Computed values

Task: estimate the r2SCAN+rVV10 result for the reaction Hf-N + HCl → Hf-Cl + H-N of one molecule with one Hf-N bond in amorphous Hf2Si2O5N2 network (at one 2.55 Å bond picked as typical, with the attacked Hf bonded to 3 N and 3 O, and the leaving N to 2 Si and 2 Hf at angles of 94°, 97° and 132° to the bond, before the molecule comes) (remark: a learned potential made the glass).
Answer: Bader charge on Hf at the site of attack 2.49 e and QTAIM charge of the leaving N atom -2.18 e